When Ge2TcO6 [P-31m] is calculated with r2SCAN, the atomic volume is 9.8 Å³ per atom. We ran r2SCAN on K2TiTaS4 [P63/mmc] and found that its atomic volume is 20.3 Å³ per atom. We ran r2SCAN on AgClF [P41] and found that its mass per unit volume is 4.52 g cm⁻³, its signed distance to the hull of all other phases (positive above) is 39 meV/atom and its cohesive energy is 2.56 eV/atom. When Co2TiSi [Pnma] is calculated with r2SCAN (remark: the magnetic order is undecided), the highest magnetic moment on any atom is 0.76 μ_B, the μ_0M_s is 0.00 T, the magnitude of the spin polarization at the Fermi level is 0.00 % and the energy advantage of parallel spin alignment over the best alternative arrangement is -3 meV per magnetic atom. As measured, Co2TiSi (phase not stated) has a saturation moment per atom of 0.49 μB (at 4.2 or 5 K).